Task: estimate the r²SCAN molecular dynamics result for one impact of a neutral 5 eV F atom on fluorinated (-111) surface of monoclinic HfO2 with 18.3 fluorine atoms per square nanometer (incident along the normal, on a line that passes 1.14 Å from F 1.0 Å above the top and 1.30 Å from Hf 0.5 Å below the top, slab at 0 K) (remark: not checked against measurements; one trajectory, not a mean).
Answer: relaxed depth of the F that stays (below the host's highest atom, negative above it) -1.1 Å and number of the slab's bonds left broken (between the atoms that remain, after relaxing) 0.00